Task: estimate the r2SCAN+rVV10 result for YSc₃Se₆ (R3).
Answer: total magnetic moment per atom 0.00 μB/atom

Q: What does DFT (PBEsol) give for ThSi (Fm-3m)?
A: The total magnetic moment per atom is 0.00 μB/atom.

Task: estimate the r2SCAN meta-GGA result for Ag₃SiO₄ (C2/c) (remark: the magnetic order is undecided).
Answer: total magnetic moment per atom 0.08 μB/atom

Q: What does r2SCAN meta-GGA give for Ti₄In₂GaC₂ (P6₃/mmc)?
A: The total magnetic moment per atom is 0.00 μB/atom.